Within DFT (PBE), monoclinic TiSiO4 (P2) is found to have an avg. NN distance at the Ti site (4 neighbors) of 1.817 Å.